{"formula": "CuPt-ordered Ga2AsSb", "sg": "R3m", "case": "P substituting for As, 1 in 7", "xc": "PBE+D3", "density of states within about 0.4 eV of the Fermi energy [states/eV per atom]": 0.040}